Simulation summary

Ta$_{V}$ (site 2 of 2) in NbV$_{4}$B$_{6}$ (Cmmm, #65) (1 in 16) was studied in optB88-vdW, where its density of states N(E) averaged over approximately E$_{F}$ ± 0.4 eV equals 0.359 states/eV per atom.

Within WC, H$_{i}^{×}$ in V$_{3}$Co$_{13}$ (Amm2, #38) (32-atom cell) (remark: doubtful) is found to have a density of states N(E) averaged over approximately E$_{F}$ ± 0.4 eV of 1.219 states/eV per atom, a net μ$_{spin}$ per cell of 20.09 Bohr magnetons and a largest local magnetic moment (spin contribution) of 1.331 Bohr magnetons.

Si$_{Sb}$ in Pd$_{2}$InSb (P$\bar{6}$m2, #187) (1 in 8) was studied in TPSS, where its density of states N(E) averaged over approximately E$_{F}$ ± 0.4 eV equals 0.479 states/eV per atom.

Zn$_{Pt}^{×}$ in NbRhPtZn (I$\bar{4}$m2, #119) (32-atom cell) was studied in r2SCAN+SOC, where its density of states N(E) averaged over approximately E$_{F}$ ± 0.4 eV equals 0.450 states/eV per atom.

Within r2SCAN+SOC, CuAuO2 (I4122) is found to have a density of states N(E) averaged over approximately E$_{F}$ ± 0.4 eV of 0.460 states/eV per atom.

Sn$_{Co}$ (12-fold site) in tetracobalt nitride (Pm$\bar{3}$m, #221) (1 in 32) was studied in r²SCAN, where its density of states N(E) averaged over approximately E$_{F}$ ± 0.4 eV equals 0.832 states/eV per atom, its spin polarization ratio near the Fermi energy equals -76.24 %, its net μ$_{spin}$ per cell equals 50.75 Bohr magnetons and its largest local magnetic moment (spin contribution) equals 2.139 Bohr magnetons.

Within r²SCAN, Y$_{i}^{×}$ in BaYB$_{12}$ (Fm$\bar{3}$m, #225) (56-atom cell) is found to have a density of states N(E) averaged over approximately E$_{F}$ ± 0.4 eV of 0.120 states/eV per atom.

Within TM, a neutral W vacancy in Ti2WAl (Fm-3m) (32-atom cell) (remark: doubtful: the average over energy may be far from the value at the Fermi level itself, and can even change the other way) is found to have a density of states N(E) averaged over approximately E$_{F}$ ± 0.4 eV of 0.708 states/eV per atom.